compound & symmetry & system & functional & remark & result \\
\hline
alpha-cristobalite SiO2 (101) surface carrying 4.9 × 10¹⁴ single silanols/cm² & - & band of the O-H stretch of OH bonded to Ru and Si (one mode per cell) at the reacting site after the step O-Ru(C5H5)* + HCOOH → O-Ru(O2CH)* + CpH (earlier: RuCp2 binds at O-H and loses Cp as CpH), cell covering 1.6 square nanometres & r2SCAN+rVV10 & not checked against measurements; the product may have lower forms & infrared intensity (per cell, field normal to the surface) 37 km/mol \\
monoclinic HfO2 & P2_1/c, no. 14 & substitutional Al impurity at the Hf site complexed with a substitutional Nb impurity at the Hf site, charge +1, spin 1/2, about C1 symmetry, nucleus: O with 3 Hf at 2.03 to 2.16 Å, 2.94 Å from the atom with the most spin & DD-PBE0 on HSE06 geometries & a lower, rearranged state exists & isotropic ¹⁷O hyperfine coupling a -3.25 MHz; axial ¹⁷O hyperfine coupling b (A∥ = a + 2b) -4.09 MHz; quadrupole coupling eQVzz/h of ¹⁷O -0.96 MHz; net spin on the atom (in its Voronoi cell) 0.022 electrons \\